Computed values

bare Ru(0001) surface relative to amorphous SiO2 with 4.1 OH nm⁻², initial uptake of TiBr4 with no inhibitor, under 10 Pa of precursor
functional: transition-state theory on rev-vdW-DF2//r2SCAN+rVV10 (no better than guessing on published processes)
remark: this method missed its lab check on sticking probabilities; first steps on ideal surfaces, not a film's selectivity; one patch of a glass that a learned potential made; the reference surface relaxed to a lower form; the slab has a lower form; this approach missed its lab check on selectivity; uptake on Ru(0001) may be too high; uptake on SiO2 is rough
base-10 logarithm of the uptake rate on Ru(0001) relative to SiO2 at 250 °C: 4.0
base-10 logarithm of the uptake rate on Ru(0001) relative to SiO2 at 400 °C: 4.2
base-10 logarithm of the uptake rate on Ru(0001) relative to SiO2 at 550 °C: 4.2